1. CuInBr4 (space group C2/m), +1.2% (100) biaxial strain: rev-vdW-DF2 calculated band gap 0.28 eV
2. Hf2NbAl (space group Cmcm), -3% uniaxial strain along [001], other dimensions held: GGA-PBEsol N(E) within ~0.2 eV of E_F 0.787 states/eV per atom, strain energy 12.04 meV atom⁻¹, uniaxial stress (tension positive) -7.122 GPa